Computed values

Y₂RuNiGe₄ in Amm2; LDA; DOS within ~0.2 eV of E_F 0.527 states/eV per atom